RPA@r²SCAN gives V6SnGe (space group Pm-3) an E_mix (ref. V3Sn and V3Ge, both Pm-3n) of 19.30 meV atom⁻¹. HISS gives Nb3Ta2Ti (space group P4/mmm, no. 123) a lowest zone-center optical phonon frequency (negative if imaginary) of 50.31 cm-1.